SnBa6SiO10 [No. 121]
functional: DFT (PBEsol)
remark: doubtful: the cell and its end members may not have kept one structure
formation energy referenced to the I4/mcm phases of Ba3SiO5 and Ba3SnO5: 19.27 meV atom⁻¹